Relaxed structures from a DFT study of a Si vacancy near the interface of HfO2 on Si(001)

They can include metastable forms and reference structures, such as a clean host or a free molecule. Learned potentials proposed many of the starting structures, and made any amorphous part.

A periodic cell (H4Hf39O90Si103), relaxed in r2SCAN:
236
Lattice="10.8885 0 0 0 10.8885 0 -0.3885 -0.5417 31.6355" pbc="T T T"
O 1.307 9.389 0.147
O 1.166 4.182 0.257
Si 7.619 8.407 0.396
Si 0.128 10.51 0.392
Si 5.33 10.719 0.415
Si 2.37 3.102 0.555
Si 10.835 5.218 0.63
Si 7.41 3.205 0.732
Si 5.802 5.003 0.721
Si 2.36 8.252 0.687
Si 1.192 1.35 1.677
Si 9.296 9.519 1.699
Si 6.492 1.365 1.83
Si 9.269 4.064 1.913
Si 3.937 4.152 1.927
Si 6.659 6.829 1.897
Si 3.892 9.536 1.878
Si 1.095 6.784 1.956
Si 7.975 0.025 3.11
Si 10.687 2.649 3.142
Si 2.517 0.059 3.172
Si 5.25 8.167 3.229
Si 10.597 8.193 3.203
Si 5.182 2.699 3.276
Si 2.545 5.493 3.269
Si 8.019 5.509 3.292
Si 9.312 1.357 4.541
Si 1.144 4.07 4.528
Si 1.123 9.572 4.521
Si 6.627 9.564 4.53
Si 3.833 1.367 4.627
Si 6.59 4.109 4.571
Si 3.87 6.859 4.623
Si 9.344 6.849 4.655
Si 5.252 0.013 5.923
Si 10.662 0.019 5.92
Si 7.965 2.744 5.912
Si 2.479 2.755 5.946
Si 5.23 5.47 5.948
Si 10.716 5.453 5.942
Si 2.486 8.231 5.928
Si 7.952 8.218 5.945
Si 1.117 1.398 7.289
Si 6.596 1.391 7.293
Si 3.848 4.119 7.305
Si 9.317 4.109 7.287
Si 1.164 6.842 7.31
Si 6.591 6.853 7.29
Si 3.872 9.568 7.292
Si 9.313 9.563 7.31
Si 2.51 0.064 8.629
Si 5.215 2.752 8.649
Si 7.954 5.489 8.633
Si 7.951 0.032 8.671
Si 10.668 2.759 8.663
Si 2.521 5.495 8.69
Si 5.227 8.199 8.655
Si 10.677 8.206 8.666
Si 3.84 1.411 10.032
Si 9.313 1.398 10.026
Si 1.137 4.125 10.032
Si 6.561 4.149 9.984
Si 9.311 6.835 10.016
Si 1.173 9.595 9.995
Si 6.571 9.562 10.034
Si 3.902 6.851 10.052
Si 7.918 2.791 11.311
Si 5.185 0.037 11.388
Si 10.719 0.064 11.38
Si 2.5 2.79 11.42
Si 5.234 5.468 11.435
Si 10.677 5.494 11.391
Si 7.924 8.167 11.378
Si 2.551 8.267 11.355
Si 9.335 9.544 12.647
Si 6.515 1.492 12.662
Si 9.241 4.133 12.697
Si 1.209 6.899 12.672
Si 1.154 1.446 12.809
Si 3.826 4.15 12.835
Si 6.59 6.818 12.817
Si 3.857 9.587 12.823
Si 7.946 0.099 13.839
Si 10.704 8.186 14.019
Si 10.612 2.854 14.092
Si 2.488 0.075 14.206
Si 5.212 2.782 14.173
Si 7.984 5.455 14.187
Si 2.52 5.634 14.178
Si 5.187 8.142 14.173
Si 6.757 9.543 15.187
Si 9.216 1.39 15.305
Si 0.766 4.578 15.368
Si 9.72 6.536 15.41
Si 1.192 9.447 15.464
Si 3.914 1.382 15.61
Si 6.578 4.112 15.598
Si 3.835 6.925 15.748
Si 8.304 8.228 16.427
Si 10.39 -0.224 16.504
O 1.508 3.803 16.661
Si 5.621 0.005 16.78
Si 7.679 2.386 16.785
Si 2.895 3.028 17.069
Si 5.114 5.3 17.078
Si 2.126 7.982 17.07
O 9.272 9.492 17.165
O 6.66 1.178 17.319
O 7.127 7.653 17.349
O 4.03 4.109 17.591
H 2.94 9.177 17.619
O 10.635 0.5 17.988
H 8.382 2.93 17.976
O 5.209 9.935 18.073
O 2.592 2.276 18.494
O 5.759 5.818 18.513
Hf 6.028 7.975 19.006
Hf 9.307 10.223 19.228
O 7.774 8.996 19.43
Hf 0.985 1.458 19.483
O 3.929 7.801 19.573
Hf 3.654 9.901 19.625
O 1.672 10.353 19.568
O 8.727 6.086 19.69
O 10.603 2.967 19.799
O 5.999 3.116 19.817
O 8.132 0.859 19.875
O 4.433 0.941 20.068
Hf 4.038 3.067 20.171
O 10.18 8.74 20.233
Hf 6.779 4.923 20.37
O 2.565 4.45 20.486
Hf 9.97 4.814 20.474
O 5.461 9.53 20.645
O 6.641 7.073 20.691
O 10.498 0.384 20.756
Hf 6.325 0.544 20.799
O 8.426 3.717 20.902
O 2.086 1.874 21.125
O 4.848 5.024 21.056
Hf 3.319 6.52 21.096
Hf 8.483 7.833 21.113
Hf 9.173 1.886 21.446
Hf 0.894 9.565 21.438
O 0.605 5.295 21.632
O 1.56 7.649 21.588
O 2.97 9.981 21.601
O 7.588 9.87 21.878
O 7.248 1.782 22.157
O 4.104 2.809 22.244
O 9.253 6.165 22.233
Hf 1.784 3.72 22.304
O 4.457 7.516 22.313
O -0.201 2.812 22.537
O 6.901 4.959 22.473
O 5.258 0.292 22.683
Hf 3.244 0.777 22.696
O 10.134 8.643 22.762
Hf 5.695 8.953 22.767
O 3.092 5.358 22.955
Hf 0.254 6.755 23.028
Hf 5.066 4.48 23.22
O 7.506 7.882 23.184
O 1.057 -0.328 23.257
O 9.26 0.718 23.339
O 2.094 2.162 23.703
Hf 8.627 9.706 23.711
Hf 7.863 5.954 23.983
Hf 0.252 1.441 24.074
Hf 6.736 1.411 24.085
O 0.913 4.996 24.103
O 6.092 3.221 24.39
O 1.672 7.672 24.357
O 3.303 -0.343 24.473
O 5.776 5.935 24.531
O 6.726 10.265 24.472
O 4.984 8.516 24.746
O 9.932 6.618 24.779
Hf 2.661 5.915 24.975
O 3.703 4.165 25.124
O 8.575 4.388 25.183
Hf 1.667 9.534 25.269
O 5.095 1.29 25.536
O 0.269 2.817 25.531
O 8.005 1.46 25.72
O 8.942 9.584 25.675
O 0.736 0.362 25.785
Hf 10.541 4.762 25.756
O 7.68 7.024 25.806
Hf 4.785 10.217 25.877
Hf 5.708 7.198 26.116
Hf 4.367 2.913 26.46
O 3.689 6.787 26.504
O 1.432 5.621 26.563
Hf 9.436 7.731 26.559
O 0.377 8.648 26.736
Hf 7.79 3.247 26.79
O 3.067 9.449 26.786
O 5.927 4.135 26.893
O 6.24 9.151 27.039
Hf 8.017 -0.177 27.271
O 9.765 3.335 27.33
Hf 0.471 1.788 27.359
O 2.498 2.655 27.367
O 9.899 5.948 27.481
O 9.817 0.453 27.847
O 4.501 0.309 27.91
O 7.083 1.655 27.959
Hf 2.346 6.644 28.131
O 6.152 6.691 28.12
O 8.906 8.855 28.188
O 1.431 0.189 28.542
O 7.831 4.277 28.712
O 3.675 5.253 28.691
Hf -0.069 9.689 28.701
O 4.738 2.913 28.78
Hf 3.132 9.91 28.811
Hf 5.864 4.843 28.879
Hf 10.067 4.588 29.004
O 1.649 8.446 29.012
O 0.507 2.948 29.087
O 6.952 -0.475 29.167
Hf 2.479 3.605 29.174
O 1.191 5.346 29.181
O 4.385 8.411 29.22
Hf 6.371 8.451 29.18
Hf 5.654 1.129 29.263
O 7.497 7.375 30.51
O 10.18 10.249 30.501
O 4.407 -0.053 30.609
O 2.753 2.432 30.761
O 5.376 4.879 30.791
H 7.216 2.327 30.879
O 9.745 5.124 30.882
H 2.631 7.028 31.173
O 6.062 9.03 31.569

A periodic cell (H4Hf39O90Si103, charge -2), relaxed in r2SCAN:
236
Lattice="10.8885 0 0 0 10.8885 0 -0.3885 -0.5417 31.6355" pbc="T T T"
O 1.297 9.362 0.143
O 1.173 4.168 0.246
Si 7.61 8.383 0.397
Si 0.128 10.494 0.403
Si 5.316 10.695 0.422
Si 2.377 3.089 0.561
Si 10.843 5.201 0.646
Si 7.398 3.183 0.74
Si 5.8 4.985 0.732
Si 2.352 8.235 0.704
Si 1.198 1.333 1.682
Si 9.289 9.496 1.697
Si 6.483 1.339 1.832
Si 9.27 4.039 1.911
Si 3.938 4.134 1.937
Si 6.659 6.81 1.904
Si 3.887 9.518 1.89
Si 1.094 6.765 1.976
Si 7.977 0.006 3.108
Si 10.684 2.624 3.139
Si 2.516 0.045 3.181
Si 5.244 8.143 3.233
Si 10.587 8.173 3.208
Si 5.177 2.673 3.28
Si 2.547 5.474 3.279
Si 8.022 5.489 3.292
Si 9.312 1.338 4.55
Si 1.14 4.047 4.532
Si 6.624 9.546 4.531
Si 1.117 9.555 4.529
Si 3.831 1.347 4.644
Si 6.59 4.088 4.574
Si 3.868 6.837 4.64
Si 9.339 6.831 4.668
Si 5.251 -0.005 5.928
Si 10.656 0.003 5.928
Si 7.971 2.72 5.916
Si 10.718 5.431 5.94
Si 2.487 8.209 5.933
Si 7.949 8.199 5.948
Si 2.478 2.734 5.953
Si 5.229 5.453 5.953
Si 1.118 1.375 7.296
Si 6.603 1.368 7.301
Si 3.851 4.098 7.311
Si 9.326 4.082 7.289
Si 1.169 6.812 7.306
Si 6.594 6.832 7.3
Si 3.876 9.546 7.301
Si 9.312 9.54 7.319
Si 2.514 0.04 8.632
Si 7.964 5.472 8.632
Si 7.957 0.017 8.682
Si 5.218 2.729 8.652
Si 10.672 2.739 8.669
Si 2.523 5.473 8.69
Si 5.225 8.174 8.665
Si 10.677 8.175 8.659
Si 3.837 1.393 10.039
Si 9.313 1.389 10.043
Si 1.134 4.112 10.045
Si 6.564 4.144 9.98
Si 9.308 6.822 10.026
Si 1.163 9.568 9.987
Si 6.566 9.551 10.042
Si 3.89 6.83 10.063
Si 7.924 2.799 11.319
Si 5.178 0.021 11.394
Si 10.717 0.025 11.37
Si 2.502 2.77 11.427
Si 5.243 5.458 11.43
Si 10.679 5.481 11.401
Si 2.534 8.245 11.362
Si 7.925 8.155 11.381
Si 6.53 1.472 12.653
Si 9.254 4.13 12.726
Si 1.207 6.872 12.701
Si 9.356 9.506 12.66
Si 1.161 1.389 12.795
Si 3.852 4.128 12.831
Si 6.604 6.795 12.821
Si 3.855 9.556 12.829
Si 7.96 0.088 13.821
Si 10.659 2.834 14.074
Si 10.68 8.144 14.053
Si 2.49 0.04 14.212
Si 5.227 2.756 14.164
Si 8.009 5.476 14.211
Si 2.522 5.576 14.173
Si 5.184 8.119 14.175
Si 6.688 9.61 15.17
Si 9.23 1.39 15.281
Si 0.774 4.541 15.373
Si 9.669 6.585 15.518
Si 1.176 9.424 15.477
Si 3.915 1.37 15.609
Si 6.583 4.105 15.581
Si 3.825 6.884 15.755
Si 8.23 8.293 16.353
Si 10.371 -0.231 16.492
O 1.563 3.774 16.655
Si 5.596 0.039 16.758
Si 7.684 2.383 16.757
Si 2.934 3.003 17.067
Si 5.131 5.267 17.09
Si 2.122 7.964 17.085
O 9.222 9.533 17.168
O 6.651 1.194 17.324
O 7.085 7.678 17.322
H 2.944 9.167 17.635
O 4.078 4.057 17.683
O 10.632 0.496 17.989
H 8.373 2.932 17.96
O 5.207 9.958 18.067
O 2.588 2.266 18.501
O 5.802 5.78 18.525
Hf 6.046 7.989 18.979
Hf 9.293 10.222 19.217
O 7.785 8.973 19.428
Hf 0.977 1.448 19.456
O 3.958 7.821 19.579
Hf 3.669 9.914 19.599
O 1.678 10.358 19.573
O 8.706 6.075 19.698
O 10.598 2.962 19.793
O 8.131 0.864 19.883
O 6.011 3.008 19.975
O 4.369 0.974 20.068
Hf 3.995 3.089 20.13
O 10.178 8.75 20.246
Hf 9.981 4.815 20.442
Hf 6.789 4.923 20.368
O 2.552 4.488 20.486
O 5.485 9.616 20.632
O 6.637 7.078 20.691
O 10.506 0.386 20.758
Hf 6.287 0.7 20.774
O 8.445 3.727 20.904
O 4.85 5.038 21.026
O 2.07 1.904 21.115
Hf 3.342 6.554 21.09
Hf 8.468 7.846 21.116
Hf 9.197 1.889 21.445
Hf 0.903 9.574 21.429
O 0.582 5.289 21.644
O 1.564 7.649 21.583
O 2.98 9.988 21.598
O 7.612 9.873 21.882
O 7.291 1.809 22.189
O 4.059 2.857 22.23
O 9.249 6.186 22.243
Hf 1.795 3.735 22.304
O 4.479 7.553 22.306
O -0.189 2.817 22.544
O 6.899 4.966 22.471
O 5.262 0.368 22.666
Hf 3.241 0.801 22.669
Hf 5.712 9.013 22.731
O 10.155 8.657 22.786
O 3.099 5.394 22.952
Hf 0.254 6.764 23.023
Hf 5.057 4.5 23.2
O 7.503 7.891 23.19
O 1.075 -0.31 23.252
O 9.286 0.718 23.35
O 2.104 2.174 23.707
Hf 8.636 9.715 23.703
Hf 7.867 5.966 23.98
Hf 6.745 1.428 24.098
Hf 0.264 1.454 24.076
O 0.924 5.012 24.112
O 6.035 3.218 24.38
O 1.681 7.69 24.352
O 6.715 10.283 24.444
O 3.324 -0.324 24.459
O 5.784 5.938 24.532
O 4.998 8.527 24.744
O 9.941 6.625 24.785
Hf 2.666 5.941 24.976
O 3.695 4.189 25.125
O 8.578 4.393 25.196
Hf 1.68 9.554 25.254
O 0.278 2.833 25.534
O 5.117 1.292 25.571
O 8.005 1.472 25.735
O 8.912 9.594 25.683
O 0.752 0.379 25.787
Hf 10.551 4.78 25.764
O 7.692 7.029 25.808
Hf 4.788 10.219 25.877
Hf 5.721 7.212 26.107
Hf 4.388 2.936 26.444
O 3.704 6.804 26.505
O 1.443 5.652 26.572
Hf 9.447 7.748 26.559
O 0.375 8.678 26.711
Hf 7.816 3.252 26.823
O 3.067 9.469 26.779
O 5.955 4.136 26.897
O 6.244 9.157 27.046
Hf 8.023 -0.177 27.293
O 9.791 3.353 27.342
Hf 0.49 1.801 27.359
O 2.52 2.66 27.364
O 9.911 5.966 27.491
O 9.829 0.47 27.847
O 4.518 0.297 27.93
O 7.107 1.656 27.991
Hf 2.389 6.661 28.146
O 6.161 6.693 28.118
O 8.926 8.869 28.193
O 1.445 0.201 28.544
O 7.851 4.283 28.725
O 3.704 5.248 28.683
Hf -0.06 9.701 28.707
O 4.756 2.91 28.779
Hf 3.136 9.922 28.819
Hf 5.883 4.847 28.892
Hf 10.106 4.607 29.017
O 1.641 8.456 29
O 0.534 2.957 29.087
O 6.953 -0.487 29.18
Hf 2.507 3.604 29.179
O 1.224 5.355 29.185
O 4.342 8.363 29.183
Hf 6.339 8.444 29.198
Hf 5.666 1.129 29.285
O 7.479 7.356 30.499
O 10.196 10.25 30.504
O 4.397 -0.09 30.596
O 2.765 2.425 30.76
O 5.382 4.865 30.795
H 7.187 2.301 30.878
O 9.769 5.127 30.888
H 2.616 7.013 31.182
O 6.038 8.998 31.541

A periodic cell (H4Hf39O90Si103, charge +2), relaxed in r2SCAN:
236
Lattice="10.8885 0 0 0 10.8885 0 -0.3885 -0.5417 31.6355" pbc="T T T"
O 1.281 9.257 0.165
O 1.191 4.075 0.267
Si 7.627 8.308 0.399
Si 0.155 10.427 0.427
Si 5.34 10.644 0.437
Si 2.41 3.007 0.543
Si 7.422 3.111 0.748
Si 10.877 5.121 0.669
Si 2.363 8.144 0.691
Si 5.806 4.909 0.752
Si 1.241 1.245 1.693
Si 9.31 9.41 1.699
Si 6.521 1.258 1.847
Si 9.297 3.95 1.919
Si 6.683 6.723 1.915
Si 3.906 9.422 1.878
Si 3.956 4.029 1.952
Si 1.134 6.666 1.994
Si 10.71 2.521 3.148
Si 7.989 10.782 3.12
Si 5.257 8.042 3.235
Si 10.604 8.069 3.206
Si 2.537 10.82 3.186
Si 5.196 2.568 3.291
Si 2.564 5.352 3.3
Si 8.037 5.383 3.3
Si 9.339 1.217 4.54
Si 1.137 9.434 4.521
Si 6.642 9.425 4.539
Si 3.859 1.22 4.639
Si 1.163 3.922 4.555
Si 6.61 3.97 4.574
Si 3.892 6.713 4.635
Si 9.362 6.716 4.663
Si 7.981 2.591 5.904
Si 10.721 5.305 5.947
Si 2.49 8.072 5.922
Si 5.266 10.746 5.932
Si 10.674 10.755 5.921
Si 2.501 2.586 5.967
Si 5.243 5.311 5.954
Si 7.956 8.067 5.955
Si 1.136 1.216 7.3
Si 6.625 1.228 7.287
Si 3.877 3.946 7.32
Si 9.325 3.948 7.282
Si 1.176 6.679 7.311
Si 6.596 6.686 7.295
Si 3.882 9.391 7.279
Si 9.327 9.409 7.313
Si 10.675 2.588 8.643
Si 7.951 5.314 8.631
Si 2.519 10.734 8.632
Si 7.96 -0.135 8.677
Si 5.256 2.566 8.657
Si 2.522 5.311 8.681
Si 5.215 8.018 8.65
Si 10.676 8.034 8.662
Si 3.876 1.184 9.994
Si 9.333 1.238 10.018
Si 1.137 3.936 10.017
Si 6.598 3.961 10.009
Si 3.891 6.655 10.047
Si 9.302 6.662 10
Si 1.186 9.372 10.017
Si 6.574 9.369 10.014
Si 10.726 -0.121 11.345
Si 2.526 2.554 11.331
Si 5.196 -0.193 11.384
Si 7.979 2.622 11.355
Si 5.22 5.271 11.414
Si 10.65 5.309 11.36
Si 2.514 7.987 11.406
Si 7.903 7.974 11.368
Si 6.544 1.28 12.617
Si 9.328 9.369 12.592
Si 1.192 1.25 12.747
Si 3.801 3.912 12.756
Si 9.333 3.973 12.778
Si 1.159 6.584 12.755
Si 6.577 6.593 12.808
Si 3.857 9.311 12.808
Si 8.006 -0.051 13.809
Si 10.648 8.004 13.985
Si 2.516 -0.141 14.131
Si 5.213 2.582 14.072
Si 0.024 2.812 14.072
Si 2.28 5.033 14.176
Si 7.935 5.242 14.229
Si 5.141 7.846 14.184
Si 6.695 9.39 15.089
Si 9.348 1.326 15.205
Si 1.088 9.349 15.363
Si 3.971 1.158 15.472
Si 9.424 6.625 15.461
Si 6.535 3.83 15.57
Si 3.787 6.345 15.704
Si 8.119 8.276 16.511
Si 10.339 10.585 16.5
Si 5.615 -0.123 16.596
Si 7.737 2.173 16.703
Si 2.203 7.792 16.682
O 6.723 0.947 17.221
Si 5.113 4.796 17.214
O 9.2 9.462 17.19
Si -0.213 5.862 17.332
Si 3.162 2.228 17.384
O 1.094 6.828 17.474
O 7.024 7.653 17.521
O 1.607 2.571 17.631
H 2.777 8.675 17.724
O 4.061 3.581 17.846
O 4.986 9.828 17.798
O 10.602 0.46 17.942
H 8.375 2.752 17.913
O 5.907 5.254 18.558
O 3.342 1.165 18.69
Hf 6.013 8.341 19.086
Hf 1.107 1.469 19.288
Hf 9.389 10.308 19.289
Hf 3.503 10.01 19.412
O 7.77 9.194 19.498
O 1.498 10.192 19.451
O 3.942 7.948 19.557
O -0.216 2.918 19.795
O 8.27 0.961 19.924
O 8.715 6.286 19.861
Hf 10.141 4.877 19.996
O 5.694 2.403 20.063
Hf 3.967 3.35 20.295
O 5.378 10.055 20.294
Hf 6.937 5.191 20.424
O 10.134 8.818 20.379
O 2.536 4.82 20.502
O 8.507 3.851 20.584
O 6.575 7.231 20.68
O 10.627 0.498 20.756
Hf 6.483 0.789 20.868
O 2.244 2.208 20.881
O 4.934 5.078 21.044
Hf 3.358 6.734 21.149
Hf 8.419 7.994 21.246
Hf 9.338 2.08 21.393
O 2.97 10.352 21.392
O 0.351 5.359 21.546
Hf 0.903 9.687 21.468
O 1.594 7.75 21.598
O 7.527 9.968 21.965
O 7.46 1.983 22.262
O 4.055 3.004 22.317
Hf 1.729 3.932 22.325
O 4.488 7.842 22.299
O 9.171 6.472 22.44
O 6.966 5.056 22.498
O 5.285 0.515 22.64
O -0.147 2.93 22.575
Hf 3.246 0.9 22.794
O 10.217 8.842 22.895
O 3.131 5.569 22.952
Hf 0.203 6.86 23.032
Hf 5.69 9.195 23.006
O 1.227 -0.154 23.24
O 9.39 0.763 23.349
Hf 5.093 4.623 23.255
O 7.455 8.054 23.309
O 2.083 2.331 23.637
Hf 8.662 9.839 23.792
Hf 0.283 1.542 24.106
Hf 6.793 1.59 24.146
O 0.938 5.12 24.057
Hf 7.902 6.076 24.064
O 3.446 -0.285 24.449
O 6.055 3.352 24.438
O 1.692 7.8 24.351
O 5.802 6.073 24.55
O 6.694 10.455 24.553
O 10.004 6.715 24.858
O 5.038 8.62 24.861
Hf 2.684 6.074 24.998
O 3.717 4.32 25.113
O 8.614 4.489 25.246
Hf 1.73 9.62 25.31
O 5.105 1.428 25.618
O 0.34 2.926 25.552
O 8.057 1.594 25.742
O 8.918 9.672 25.744
O 0.816 0.464 25.788
Hf -0.296 4.859 25.799
O 7.73 7.107 25.885
Hf 4.852 10.35 26
Hf 5.761 7.273 26.2
Hf 4.425 3.092 26.468
O 3.723 6.905 26.529
O 1.476 5.739 26.58
Hf 9.496 7.813 26.619
O 0.415 8.777 26.728
O 3.103 9.579 26.81
Hf 7.869 3.336 26.879
O 6.016 4.254 26.937
O 6.278 9.22 27.116
Hf 8.077 -0.119 27.374
Hf 0.548 1.877 27.386
O 2.571 2.748 27.383
O 9.852 3.436 27.366
O 9.958 6.037 27.539
O 9.884 0.552 27.876
O 4.574 0.335 27.996
O 7.148 1.703 28.018
Hf 2.45 6.725 28.194
O 6.192 6.751 28.176
O 8.982 8.952 28.242
O 1.496 0.276 28.57
O 3.764 5.288 28.672
Hf -0.007 9.777 28.738
O 4.819 2.963 28.794
O 7.899 4.324 28.782
Hf 3.169 9.986 28.88
Hf 5.94 4.901 28.951
O 1.676 8.522 29.027
O 0.594 3.015 29.112
Hf 10.172 4.663 29.054
O 6.996 -0.436 29.248
Hf 2.572 3.65 29.211
O 1.287 5.407 29.219
O 4.341 8.378 29.187
Hf 5.724 1.191 29.337
Hf 6.345 8.496 29.256
O 7.477 7.303 30.497
O 10.248 10.268 30.547
O 4.432 -0.102 30.632
O 2.814 2.395 30.752
O 5.342 4.828 30.834
H 7.228 2.243 30.888
O 9.808 5.109 30.938
H 2.626 6.932 31.163
O 6.06 8.944 31.56

A periodic cell (H4Hf39O90Si103, charge +1, net moment 1 μB), relaxed in r2SCAN:
236
Lattice="10.8885 0 0 0 10.8885 0 -0.3885 -0.5417 31.6355" pbc="T T T"
O 1.21 9.226 0.16
O 1.124 4.053 0.277
Si 7.574 8.299 0.403
Si 0.108 10.421 0.419
Si 5.294 10.637 0.422
Si 2.362 3.007 0.546
Si 5.747 4.91 0.741
Si 10.824 5.118 0.663
Si 2.302 8.129 0.699
Si 7.355 3.106 0.754
Si 1.186 1.238 1.691
Si 9.251 9.411 1.696
Si 6.452 1.252 1.85
Si 9.23 3.953 1.911
Si 6.616 6.72 1.916
Si 3.845 9.422 1.868
Si 3.894 4.036 1.959
Si 1.069 6.657 2.005
Si 10.638 2.514 3.137
Si 7.918 10.773 3.125
Si 5.183 8.037 3.236
Si 10.532 8.062 3.21
Si 2.471 10.809 3.188
Si 5.123 2.561 3.295
Si 2.486 5.341 3.316
Si 7.964 5.374 3.302
Si 9.264 1.216 4.542
Si 1.064 9.426 4.527
Si 6.563 9.418 4.546
Si 3.781 1.214 4.647
Si 1.074 3.905 4.562
Si 6.533 3.965 4.58
Si 3.812 6.714 4.64
Si 9.282 6.71 4.666
Si 7.899 2.583 5.913
Si 2.41 8.067 5.939
Si 5.181 10.736 5.945
Si 10.595 10.747 5.924
Si 2.406 2.567 5.975
Si 5.151 5.302 5.957
Si 10.628 5.29 5.956
Si 7.871 8.052 5.964
Si 1.05 1.193 7.324
Si 6.535 1.224 7.298
Si 3.776 3.936 7.32
Si 9.219 3.949 7.305
Si 1.092 6.658 7.314
Si 6.491 6.68 7.302
Si 3.795 9.39 7.308
Si 9.248 9.398 7.313
Si 10.585 2.584 8.648
Si 5.14 2.557 8.662
Si 2.434 5.298 8.699
Si 7.808 5.299 8.655
Si 5.117 8.003 8.68
Si 10.594 8.01 8.659
Si 2.426 10.715 8.683
Si 7.872 10.739 8.673
Si 3.783 1.193 10.04
Si 9.237 1.23 10.003
Si 1.046 3.925 10.034
Si 6.418 3.963 10.05
Si 9.181 6.661 9.977
Si 6.482 9.367 10.024
Si 3.793 6.636 10.09
Si 1.109 9.301 10.054
Si 10.642 -0.149 11.304
Si 7.828 2.599 11.309
Si 10.506 5.294 11.319
Si 2.433 2.573 11.4
Si 7.81 7.971 11.373
Si 5.102 10.679 11.411
Si 5.032 5.251 11.539
Si 2.412 7.899 11.502
Si 6.436 1.288 12.635
Si 9.232 9.404 12.568
Si 1.096 1.177 12.718
Si 9.18 3.926 12.686
Si 0.969 6.481 12.811
Si 6.503 6.586 12.824
Si 3.794 9.28 12.854
Si 3.546 3.94 12.991
Si 7.974 0.016 13.822
Si -0.101 2.78 13.944
Si 10.555 8.062 13.948
Si 5.131 2.61 14.104
Si 2.462 -0.149 14.155
Si 7.918 5.256 14.191
Si 5.199 7.923 14.247
Si 1.5 4.64 14.38
Si 6.777 9.422 15.135
Si 9.349 1.327 15.23
Si 9.445 6.62 15.412
Si 1.106 9.275 15.383
Si 3.967 1.129 15.488
Si 6.537 3.838 15.539
Si 4.167 6.707 16.057
Si 0.536 5.735 16.437
Si 8.202 8.248 16.526
Si 10.397 10.569 16.495
Si 5.633 -0.117 16.608
Si 7.733 2.194 16.707
Si 2.054 7.529 16.653
O 6.704 0.986 17.238
Si 5.227 4.823 17.244
O 9.261 9.458 17.205
Si 3.237 2.254 17.393
O 1.671 2.551 17.611
O 7.102 7.654 17.551
O 4.114 3.634 17.838
O 5.002 9.854 17.834
O -0.209 0.456 17.932
H 8.356 2.797 17.91
O 0.152 5.189 17.927
H 1.995 7.949 18.08
O 6.07 5.172 18.586
O 3.424 1.219 18.727
Hf 6.071 8.354 19.088
Hf 1.189 1.475 19.276
Hf 9.456 10.32 19.278
O 3.983 7.99 19.543
O 7.818 9.237 19.5
Hf 3.589 10.049 19.464
O 1.594 10.205 19.452
O -0.098 2.927 19.815
Hf 10.308 4.93 19.776
O 8.347 0.987 19.887
O 8.828 6.323 19.877
O 5.743 2.351 20.035
Hf 4.056 3.348 20.292
O 8.62 3.874 20.44
Hf 7.069 5.204 20.415
O 10.208 8.835 20.365
O 5.447 10.033 20.369
O 2.62 4.823 20.481
O 6.65 7.245 20.664
O -0.196 0.512 20.752
Hf 6.581 0.787 20.86
O 2.316 2.218 20.893
O 5.027 5.072 21.035
Hf 3.423 6.733 21.134
Hf 8.506 7.99 21.223
Hf 9.413 2.162 21.311
O 3.033 10.376 21.43
O 0.398 5.373 21.468
Hf 0.961 9.704 21.47
O 1.663 7.762 21.585
O 7.612 9.992 21.969
O 7.544 2.024 22.215
O 4.154 2.992 22.312
Hf 1.749 3.944 22.266
O 4.558 7.832 22.281
O 9.231 6.485 22.449
O 7.057 5.045 22.49
O 5.37 0.545 22.647
O -0.114 2.943 22.579
Hf 3.325 0.95 22.796
O 3.182 5.559 22.928
O 10.279 8.846 22.879
Hf 0.261 6.85 22.993
Hf 5.76 9.207 22.96
Hf 5.171 4.613 23.233
O 1.257 -0.15 23.25
O 7.502 8.058 23.291
O 9.398 0.782 23.421
O 2.127 2.36 23.615
Hf 8.722 9.834 23.791
O 0.977 5.124 24.024
Hf 0.326 1.553 24.09
Hf 6.898 1.59 24.106
Hf 7.96 6.084 24.053
O 1.747 7.799 24.336
O 3.48 -0.246 24.448
O 6.163 3.352 24.403
O 5.852 6.076 24.529
O 6.747 10.46 24.544
O 10.057 6.72 24.848
O 5.08 8.638 24.823
Hf 2.732 6.063 24.966
O 3.783 4.312 25.1
O 8.658 4.495 25.247
Hf 1.768 9.629 25.284
O 0.383 2.932 25.545
O 5.165 1.449 25.6
O 8.949 9.668 25.75
O 0.856 0.475 25.785
O 8.091 1.582 25.774
Hf -0.253 4.864 25.783
O 7.772 7.112 25.877
Hf 4.9 10.368 25.963
Hf 5.797 7.289 26.164
Hf 4.446 3.08 26.469
O 3.766 6.907 26.498
O 1.524 5.733 26.557
Hf 9.541 7.816 26.605
O 0.455 8.787 26.71
O 3.145 9.579 26.782
Hf 7.898 3.333 26.867
O 6.039 4.232 26.939
O 6.305 9.22 27.103
Hf 8.108 -0.12 27.371
Hf 0.573 1.877 27.373
O 2.596 2.74 27.38
O 9.882 3.434 27.358
O 10.005 6.037 27.527
O 9.915 0.548 27.874
O 4.606 0.341 27.969
O 7.187 1.704 28.043
O 6.215 6.745 28.148
Hf 2.493 6.728 28.165
O 9.022 8.944 28.238
O 1.523 0.275 28.567
O 3.795 5.282 28.636
Hf 0.017 9.774 28.737
O 4.836 2.956 28.808
O 7.926 4.331 28.771
Hf 3.19 9.985 28.838
Hf 5.966 4.9 28.942
Hf 10.207 4.665 29.04
O 1.697 8.52 29.013
O 0.624 3.019 29.104
O 7.009 -0.456 29.246
Hf 2.6 3.652 29.204
O 1.325 5.41 29.206
O 4.342 8.354 29.155
Hf 6.341 8.483 29.235
Hf 5.749 1.182 29.327
O 7.435 7.285 30.504
O 10.237 10.278 30.535
O 4.417 -0.112 30.605
O 2.791 2.415 30.769
O 5.317 4.827 30.82
H 7.177 2.235 30.896
O 9.801 5.118 30.916
H 2.57 6.908 31.18
O 6.017 8.937 31.557
